Calculations on the (100) facet of IrRuSb2Te2 (P21/c) (slab: large) with RPBE yield a RPBE-calculated adsorption energy E_ads for OOH of 3.71 eV and an OH adsorption energy minus OOH adsorption energy using the RPBE functional of -2.96 eV.
Calculations on the (0001) surface of HfVO3 (R-3) with DFT-r2SCAN yield a surface energy per unit area of 1.24 J/m2.
Calculations on AlAg11Li4 (I4/mmm) with DFT-r2SCAN yield a cell volume per atom of 16.4 Å³/atom.
With an optimally tuned hybrid (PBE-based), we obtain for MoB2S4 (P-6) a SR exact-exchange weight from optimal tuning of 31.4 % and a WF spread Ω for the orbital used to tune the hybrid of 1.75 Å².